Ti2NiF9 in P-3m1, trigonal
functional: TM
density of states within about 0.4 eV of the Fermi energy: 0.583 states/eV per atom
degree of spin polarisation around EF: 15.35 %
maximum local spin moment: 1.682 μ_B